Simulation summary

Formula; Space group; Case; Theory; Remark; Result
hydroxylated α-cristobalite SiO2(101) (single silanols, 4.9 OH/nm²); -; "C atom (in C6H17HfN2S; bonded to 2 H, N and C; one of 2 alike) of the adsorbed product of the step O-Hf(NEtMe)3* + H2S → O-Hf(NEtMe)2(SH)* + HNEtMe (earlier: Hf(NEtMe)4 binds at O-H and loses NEtMe as HNEtMe), coverage 0.61 per nm²"; r2SCAN+rVV10; the product may have lower forms; "bonded C–H distance 1.10 Å; bonded C–N distance 1.46 Å; C–C bond length 1.53 Å; vertical position with respect to the top non-H surface atom prior to adsorption 2.1 Å"
W2C (tungsten carbide); #162; antimony diffusion via vacancies, on W's site, paired with a vacancy of W; RPBE on r2SCAN geometries; "not checked against measurements; the host rearranges differently round the pair and the lone vacancy"; solute–vacancy binding energy (positive = attractive) 1.76 eV
Ge(111), with one H on each top Ge atom; -; "etch step (*Ge)2GeH2 + H(g) → (*Ge)GeH3 + *Ge• (H• breaking the Ge-Ge back bond; once the site has reacted with 1 H2), 1.25 nm² cell"; HSE06-D3(BJ)//r2SCAN+rVV10; "includes the relief of any strain from the step before; its k-points omit Γ, so the gap may be too wide"; calculated Eg of the thin slab with adsorbed products, surface states included 0.74 eV
bare r-TiO2(110) (rutile phase); -; "C atom (in C5HF6O2; bonded to H and 2 C) of reacted hexafluoroacetylacetone (enol) (split into C5HF6O2 (on Ti) and H (on O)), coverage 0.87 per nm²"; PBEsol ΔSCF on r2SCAN+rVV10 geometries; "its lab check passed, but had no case like this; other products may be lower"; C 1s core-level binding energy (CLBE, from the surface's pre-adsorption vacuum level, aligned to one measured peak) 290.44 eV
InP (indium phosphide); #216; periodically ordered alloy containing 1 Mn_In per 8 In lattice sites, neutral In7MnP8 cell of symmetry F-43m, in tension along [111], other stresses relaxed; DFT-r2SCAN; -; "elastic strain energy per atom under a tensile strain of 15% 153.3 meV atom⁻¹; elastic strain energy per atom under a tensile strain of 17.5% 200.7 meV atom⁻¹; elastic strain energy per atom under a tensile strain of 20% 248.7 meV atom⁻¹; elastic strain energy per atom under a tensile strain of 22.5% 293.3 meV atom⁻¹"
the aqueous cleavage of the Hf-O bond of HfF3-OHf(OH)3 (a cluster model of HfO2) by H2O2 (keeping its O-O bond); -; 3 further explicit waters, etchant at 1 mol/L, a path on which the metal first binds the new group; B3LYP-D4/C-PCM; "this method missed its lab check; the metal has fewer neighbors than in many solids, so may react far more easily than its film; the metal may hold too few waters; ωB97M-V's barriers on metals are below measured ones; forms with a further bridge, which can be much lower, were left out"; Gibbs free energy rise ΔG (25 °C, between the two barrier-defining points of ωB97M-V) 54.7 kJ/mol
hexagonal BN; -; pair made of a substitutional magnesium impurity at the boron site and a vacancy on the nitrogen sublattice, at the measured lattice, charge -2; DFT-r2SCAN; the vacancy's electrons may be shared out unevenly; "mean QTAIM charge q(N) of 2 atoms 3.0 Å from the centre of the defect -2.24 e; mean QTAIM charge q(B) of 2 atoms 3.4 Å from the centre of the defect 2.21 e; mean QTAIM charge q(B) of 3 atoms 3.5 Å from the centre of the defect 2.21 e"
interstitial O near the interface of SiO2 on the polar faces of Al0.25Ga0.75N; -; 0.5 Å into the amorphous SiO2 from interface 2, the N face, (000-1), of Al0.25Ga0.75N against SiO2, bonded to 1 Ga + 1 Si at charge +2, bonded to 1 Ga + 1 Si at charge -2; DFT-HSE06; "one site in one model; includes a wider rearrangement of the stack; the defect moves or rebonds away from this site; not converged with the cell's size; this method missed its lab check"; spacing of the (q/q−1) and (q+1/q) charge transition levels, U_eff = ε(q/q−1) − ε(q+1/q), at q = +1 0.60 eV
product complex of the gas-phase protolysis Cu(P(CH3)3)Cp + HI → Cu(P(CH3)3)I + CpH; -; singlet; ωB97X-D3(BJ); -; "S_rel (298 K, 1 bar, separated reactants as zero) -143.8 J/(mol K); Hirshfeld partial charge summed over the first reactant's atoms 0.40 e"
4H-SiC; P63mc; F on C's site next to vanadium (V, which isn't a vacancy) on Si's site, 4H polytype, charge +2, spin 1, on the hexagonal site of C and the quasi-cubic site of Si, about C1 symmetry, nucleus: V with 3 C at 1.99 to 2.03 Å and 1 F at 2.06 Å, part of the defect and with the most spin; DD-PBE0 on HSE06 geometries; -; local spin population from Voronoi analysis 1.867 electrons
zinc blende CdTe; #216; pair made of a substitutional silver impurity at the cadmium site and a substitutional indium impurity at the cadmium site, charge 0; DFT-r2SCAN; such values missed their lab check, which had only other elements; "initial-state Te 3d core-level binding energy shift relative to the pristine crystal for an atom 1.6 Å from the defect center 0.16 eV; initial-state Te 3d BE shift vs. the perfect crystal (avg. of 2 atoms, 3.6 Å from defect center) -0.25 eV; initial-state Te 3d BE shift vs. the perfect crystal (avg. of 2 atoms, 3.7 Å from defect center) 0.33 eV; initial-state Cd 3d BE shift vs. the perfect crystal (avg. of 4 atoms, 4.0 Å from defect center) 0.00 eV; initial-state Te 3d core-level binding energy shift relative to the pristine crystal for an atom 4.8 Å from the defect center -0.28 eV; initial-state Te 3d core-level binding energy shift relative to the pristine crystal for an atom 4.9 Å from the defect center 0.36 eV"
the aqueous equilibrium [Ge(H2SiO4)(OH)4]²⁻ + H4SiO4 ⇌ [Ge(H3SiO4)2(OH)4]²⁻; -; ligand, in any protonation state: silicate; PBE0-D3(BJ)/SMD//B3LYP-D4 with 12 explicit outer waters; not checked against measurements, and ωB97M-V/SMD's mean absolute error on binding constants is 2.5 log units; logarithm of the equilibrium constant (log_10 K) at 25 °C 0.5
IrSi (iridium silicide); #62; lithium diffusion via vacancies, on Si's site, paired with a vacancy of Si, axes b < a < c; DFT-r2SCAN; -; "Bader charge on Li at the saddle point 0.83 e; μ(Li) at the transition state 0 μB; relaxation volume at the saddle point -2.1 Å3; closest Li-Si contact in the saddle-point configuration 2.35 Å; closest Li-Ir contact in the saddle-point configuration 2.43 Å"
diamond (C); -; beryllium–vacancy pair, charge -3, spin 1/2, about Cs symmetry, nucleus: C with 4 C at 1.54 to 1.55 Å, 2.47 Å from the atom with the most spin, mean of 4 alike; DFT-HSE06; -; "smallest-magnitude principal value of the ¹³C hyperfine tensor 15.5 MHz; principal ¹³C hyperfine coupling constant of intermediate magnitude 15.6 MHz; largest-magnitude principal value of the ¹³C hyperfine tensor 23.0 MHz; core polarisation term of the ¹³C isotropic HFCC -2.30 MHz"
CH2CC adsorbate on the Al/Ru-terminated RuAl(110) facet; -; -; rev-vdW-DF2; -; "minimum bond length from adsorbed-species carbon to surface ruthenium 1.91 Å; minimum bond length from adsorbed-species carbon to surface aluminum 2.20 Å; largest C-C bond length inside the adsorbate 1.42 Å; d(C–H) in the adsorbate 1.09 Å"
hydroxylated α-Al2O3(0001) termination with 15.3 μ-OH/nm²; -; "O atom (in C3H8AlO2; bonded to C and Al; accepting an H bond from O) of the adsorbed product of the step O-AlMe(OiPr)* + H2O → O-Al(OH)(OiPr)* + CH4 (earlier: AlMe2(OiPr) monomer binds at O-H and loses Me as CH4), coverage 0.73 per nm²"; PBEsol ΔSCF on r2SCAN+rVV10 geometries; "its lab check passed, but had no case like this; the product may have lower forms"; O 1s BE shift from the substrate signal 0.56 eV
1 ML H(fcc)/Ru(0001); -; "C atom (bonded to 2 H, N and C; one of 4 alike) of intact adsorbed SiH2(NEt2)2, coverage 0.63 per nm²"; PBEsol ΔSCF on r2SCAN+rVV10 geometries; "its lab check passed, but had no case like this; at best metastable, as a reacted form is lower"; BE(C 1s) relative to the Fermi edge with single-line experimental calibration 285.48 eV
aminated monoclinic-phase HfO2(001) surface with 3.8 nm⁻² bridging NH2 plus 3.8 nm⁻² bridging OH; -; "band of the rock of CH3 bonded to Si (mixed with the antisymmetric Si-C stretch of CH3 bonded to Si; the 2nd highest in wavenumber of 3 such; 2 modes per cell) at the reacting site after the step N-H* + SiMe3(NMe2) → N-SiMe3* + HNMe2, 1.1 nm² cell"; r2SCAN+rVV10; the product may have lower forms; contribution of the assigned motion to the band 64 %
polar orthorhombic (Pca21) HfO2 with Y on 6.25% of the cation sites and Mo on 3.12% of the cation sites; -; stress-free, one quasi-random Hf29Y2MoO64 cell, uniform polarization reversal with the polar and spacer layers swapping roles; r2SCAN+rVV10; "not checked against measurements; another path to the same state is lower"; activation barrier for ferroelectric switching 82.9 meV per formula unit
aqueous Y(OH)F(H2O)-OY(OH)2(H2O) + HF2⁻ reaction (Y–O cleavage, Y2O3 cluster model); -; 3 further explicit waters, etchant at 1 mol/L, a path on which the metal first binds the new group; PBE0-D3(BJ)/SMD//B3LYP-D4; "this method missed its lab check; the change with temperature is unreliable; the metal has fewer neighbors than in many solids, so may react far more easily than its film; the metal may hold too few waters; ωB97M-V's barriers on metals are below measured ones; forms with a further bridge, which can be much lower, were left out"; log10 of the reaction rate per bond in 1/s from the Eyring equation at 80 °C with 1 M etchant 5.7
a shorted capacitor of polar (Pca21) Hf0.5Zr0.5O2 (001) between O-ended IrO2(100) electrodes; -; 8 cation planes thick, ordered alloy, rutile IrO2 strained to fit the film, abrupt single-domain model, polarization counted from cubic fluorite, with 1/2 O added and 1/2 H added for each outermost cation at its top interface, polarized away from the top interface, planes counted from the interface that the polarization points away from; r2SCAN+rVV10; not checked against measurements; "Bader charge averaged over the cations in cation plane 1 2.66 e; Bader charge averaged over the cations in cation plane 2 2.67 e; Bader charge averaged over the cations in cation plane 3 2.67 e; Bader charge averaged over the cations in cation plane 4 2.67 e; Bader charge averaged over the cations in cation plane 5 2.67 e; Bader charge averaged over the cations in cation plane 6 2.67 e"
Al7BN8; Cm; Re on Al's site, an ordered alloy, on the 4b site with 4 N neighbours at a mean 1.90 Å; DFT-HSE06; "spin-orbit coupling matters here, and is left out; less sure for a partly filled d or f shell; the host's gap may be too narrow"; "(0/1+) defect level above the top of the valence band 3.05 eV; (0/1+) defect level below the bottom of the conduction band 2.00 eV; (1-/0) defect level above the top of the valence band 3.41 eV; (1-/0) defect level below the bottom of the conduction band 1.63 eV; (2-/1-) defect level above the top of the valence band 4.25 eV; (2-/1-) defect level below the bottom of the conduction band 0.80 eV"
reaction Ir(EtCp)(chd)* + O* → Ir(cyclo[CH2CHCHCHCHCH])(EtCp)* + OH* on Ir(111) precovered with 5.0 O per nm²; -; 1.61 nm² cell, chd: 1,3-cyclohexadiene; harmonic transition-state theory on r2SCAN+rVV10//rev-vdW-DF2; "the same calculation in rev-vdW-DF2 missed its lab check on clean surfaces' barriers; an adsorbed state may be short-lived; may be too fast, as any rise to the separated fragments isn't counted"; "log10 of the site-normalized forward rate constant in s⁻¹ at unit coverages, 200 °C 1.0; log10 of the site-normalized forward rate constant in s⁻¹ at unit coverages, 300 °C 3.1; log10 of the site-normalized forward rate constant in s⁻¹ at unit coverages, 400 °C 4.6"
BAs; #216; Sc substituting for B at the (111) coherent twin boundary, a rotation twin, charge 0; r2SCAN (VASP); "not checked against measurements; a lower structure may be missing"; "segregation energy at the site closest to the fault plane (negative = bound) 0.062 eV; ΔE_seg (most favorable site near the fault, negative = segregation favored) -0.146 eV; change in the fault energy per 1% of sites (of the B sites, estimated for a dilute random solution) 3.1 mJ/m²"
Co; Fm-3m; Ar trapped at a vacancy, ferromagnetic, Ar next to 12 Co; r2SCAN on rescaled RPBE geometries; "not checked against measurements; the small cell strains the interstitial, raising its energy; this functional tends to overestimate metals' moments"; "binding energy of interstitial argon to the vacancy excluding ZPE (positive for attraction) 5.01 eV; ZPE-corrected binding energy Eb between interstitial Ar and the vacancy (RPBE ZPE, positive when binding is favourable) 5.05 eV"
Sb atom adsorbed on the surface of a freestanding 1T-ZrS2 monolayer; -; -; DFT-HSE06; not checked against measurements; binding energy of the free neutral atom to the sheet (positive if bound) 0.56 eV
amorphous In-Ga oxide (In:Ga = 2:1); -; "H atom (neighbours In at 1.83 Å (which has 4 O), In at 2.37 Å (5 O); nearest O at 2.59 and 2.63 Å) at an O vacancy holding one H (charge -1; as H on metal; the missing O was bonded to 4 In; nearest metals In at 2.0 Å, In at 2.2 Å, In at 2.4 Å, In at 2.6 Å and Ga at 3.4 Å)"; HSE06 on r2SCAN geometries; "such values missed their lab check, which had only other elements; a learned potential made the glass; it may ionize in a larger cell; metals trap two of the electrons, and in HSE06 such forms are almost never as stable as charge +1; includes a lasting rearrangement of the glass"; "quadrupolar coupling C_Q(²H) 0.053 MHz; electric-field-gradient (EFG) asymmetry η 0.17"
the reactant complex of the gas-phase ligand exchange PtF6 + Al(CH3)2Cl → PtClF5 + Al(CH3)2F; -; triplet; ωB97X-D3(BJ); -; "Pt–F distance (bond broken in the reaction) 2.02 Å; MBO(Pt–F) for the bond broken during the reaction 0.39; Al–Cl distance (bond broken in the reaction) 2.10 Å; MBO(Al–Cl) for the bond broken during the reaction 1.20; Pt–Cl separation for the bond created by the reaction 4.25 Å; Mayer bond order of the new Pt–Cl bond made by the reaction 0.00"
dimerized Si0.5Ge0.5(100)-(2×1) with all dimer atoms singly capped by hydrogen; -; etch step (*Ge)(*Si)(*SiH)Ge(OH) + H2O(g) → (*Si)(*SiH)Ge(OH)2 + *GeH (H2O breaking the Ge-Ge back bond), at the Ge that starts bonded to O at 1.81, Si at 2.40, Si at 2.47 and Ge at 2.45 Å, whose 2.45 Å bond breaks, 1.22 nm² cell; transition-state theory on rev-vdW-DF2//r2SCAN+rVV10; "r2SCAN+rVV10 missed its lab check on barriers; one random arrangement of the alloy"; "common logarithm of the rate in s⁻¹ per empty site for crossing the barrier from the gas at 1 Torr and 25 °C -18.5; common logarithm of the rate in s⁻¹ per empty site for crossing the barrier from the gas at 1 Torr and 250 °C -9.9; common logarithm of the rate in s⁻¹ per empty site for crossing the barrier from the gas at 1 Torr and 600 °C -5.2; log10 k (k in s⁻¹, reaction from the adsorbed state, 25 °C) -15.7; log10 k (k in s⁻¹, reaction from the adsorbed state, 250 °C) -4.3; log10 k (k in s⁻¹, reaction from the adsorbed state, 600 °C) 1.8"
bare C54-TiSi2(001); -; "surface Si atom (bonded to Si and 4 Ti, and to Ti of the adsorbate; 0.1 Å below the adsorbate-free surface's top heavy atom; one of 2 alike) beside intact adsorbed TiBr4, coverage 0.64 per nm²"; RPBE ΔSCF on r2SCAN+rVV10 geometries; "its lab check passed, but had no case like this; the thin slab distorts; the surface is metastable, as it has a lower form; partly dissociated, with a bond stretched by over 18%"; "BE(Si 2p3/2) relative to the Fermi edge with single-line experimental calibration 99.07 eV; Si 2p3/2 BE shift from the substrate signal -0.01 eV"
VN; P-6m2; Mn migration by the interstitial mechanism; PBEsol on r2SCAN geometries; "not checked against measurements; a lower path may be missing"; "migration energy along [001] 1.77 eV; upper bound on the 3D migration barrier 2.26 eV; formation energy of the highest transition state for Mn migration, referenced to bulk Mn 9.56 eV"
a single Cu adatom on Al(111) with Sn in a quarter of its top layer; -; -; transition-state theory on RPBE with r2SCAN+rVV10's prefactor; "not checked against measurements; the adatom is metastable, as it's lower once it enters or rearranges the surface; the added element's arrangement is assumed"; "adatom hop rate per path along the easy diffusion direction at 25 °C 3600 s⁻¹; adatom hop rate per path along the easy diffusion direction at 100 °C 230000 s⁻¹; adatom hop rate per path along the easy diffusion direction at 250 °C 2.7e+07 s⁻¹; adatom hop rate per path along the easy diffusion direction at 400 °C 3.8e+08 s⁻¹"